Formula  Case  Theory  Remark  Result
SiO2 on Si0.75Ge0.25(110) strained to Si  Si dangling bond (backed by three Si, a centre of the Pb family) with N in place of the Si near the interface, 1.0 Å into the Si0.75Ge0.25 from interface 1  HSE06  one site in one model; one charge is only metastable; this method missed its lab check  ε(0/-2) − E_VBM, Si0.75Ge0.25 1.60 eV
O vacancy near the HfO2/SiO2/Si0.75Ge0.25(001) interface (Si0.75Ge0.25 strained to Si)  a-SiO2, 1.3 Å from interface 1 = upper Si0.75Ge0.25(001) surface in contact with SiO2, 2×Si coordination  HSE06  one site in one model; a metastable level; not converged with the cell's size; this method missed its lab check  ε(+2/+1) − E_VBM, Si0.75Ge0.25 0.16 eV; CTL (+2/+1) depth below the Si0.75Ge0.25 CBM 0.76 eV; thermodynamic transition level ε(+2/+1) relative to the valence band maximum of amorphous SiO2 4.28 eV; EC − Et (+2/+1, a-SiO2) 3.19 eV; thermodynamic transition level ε(+2/+1) relative to the valence band maximum of amorphous HfO2 3.61 eV; EC − Et (+2/+1, a-HfO2) 1.95 eV
Zn on Si's site near the interface of pseudomorphic Si0.75Ge0.25 on Si(001)  2.0 Å into the Si0.75Ge0.25 from interface 1, site bonded to 4 Si  r²SCAN  one site in one model; the same calculation in HSE06 missed its lab check  ε(-1/-2) − E_VBM, Si0.75Ge0.25 0.24 eV